Computed values

* bare C54-phase TiSi2(001), W atom (bonded to 5 Cl, and to 2 Si and 2 Ti of the surface) of intact adsorbed WCl5, coverage 0.64 per nm²: r2SCAN+rVV10 (remark: the thin slab distorts; the surface is metastable, as it has a lower form; at best metastable, as a reacted form is lower) shortest W-Cl bond distance 2.38 Å, longest W-Cl bond distance 2.62 Å, adsorbate–substrate bond distance d(W–Si) 2.49 Å, d_min(W_ads–Ti_surf) 3.09 Å, largest W(adsorbate)–Ti(surface) bond distance 3.10 Å, height relative to the topmost heavy atom of the surface before adsorption 2.0 Å